{"formula": "(0001) face of 4H-SiC fully covered with OH, one on each surface Si atom", "case": "ordered monolayer of the silanetriol C6H8O3Si (O-H* + R-Si(OH)3 → O-Si(OH)2R* + H2O, R = phenyl)", "xc": "r2SCAN+rVV10 on rev-vdW-DF2 geometries", "remark": "this kind of calculation missed its lab check; on the hexagonally stacked one of this polytype's two terraces; the silanes aren't cross-linked", "SAM packing density with the lowest energy per adsorbate (3.49 vs 4.07 vs 4.88) [molecules/nm²]": 3.49}
{"formula": "bare monoclinic HfO2(001)", "case": "ordered monolayer of the phosphonic acid C6H6F9O3P (R-PO(OH)2 → RPO3H* + H*, R = 1H,1H,2H,2H-perfluorohexyl, H* on a surface anion)", "xc": "rev-vdW-DF2", "remark": "this kind of calculation missed its lab check; at one density or more, protons moved, so the layer isn't quite the equation's product; at one density or more, includes a rearrangement of the surface", "SAM packing density with the lowest energy per adsorbate (1.9 vs 2.53 vs 3.79) [molecules/nm²]": 1.90}
{"formula": "clean hexagonal La₂O₃(0001) slab", "case": "ordered monolayer of the phosphonic acid C6H7O3P (R-PO(OH)2 → RPO3H* + H*, R = phenyl, H* on a surface anion)", "xc": "r2SCAN+rVV10 on rev-vdW-DF2 geometries", "remark": "this kind of calculation missed its lab check; at one density or more, protons moved, so the layer isn't quite the equation's product; at one density or more, includes a rearrangement of the surface", "SAM packing density with the lowest energy per adsorbate (2.99 vs 3.74 vs 4.99) [molecules/nm²]": 2.99}
{"formula": "bare Ag(111) surface", "case": "ordered monolayer of the phosphonic acid C11H25O3P (R-PO(OH)2 → RPO3H* + ½ H2, R = undecyl)", "xc": "optB88-vdW on rev-vdW-DF2 geometries", "remark": "this kind of calculation missed its lab check", "SAM packing density with the lowest energy per adsorbate (3.47 vs 3.97 vs 4.63) [molecules/nm²]": 3.97}